DFT results

Task: estimate the r2SCAN result for CaPd<sub>12</sub>Bi<sub>3</sub> in No. 123.
Answer: density of states at the Fermi level with spin-orbit coupling 0.36 per eV per atom

Q: What does r2SCAN give for Ca<sub>4</sub>Pt<sub>3</sub>Au in No. 25?
A: The density of states at the Fermi level with spin-orbit coupling is 0.29 per eV per atom.

Task: estimate the r2SCAN result for Sc5CoPt4 in P4/mmm.
Answer: density of states at the Fermi level with spin-orbit coupling 0.52 per eV per atom and E<sub>coh</sub> (SOC) 5.62 eV atom⁻¹

Task: estimate the r2SCAN result for Y<sub>2</sub>IrGa in No. 123.
Answer: density of states at the Fermi level with spin-orbit coupling 0.45 per eV per atom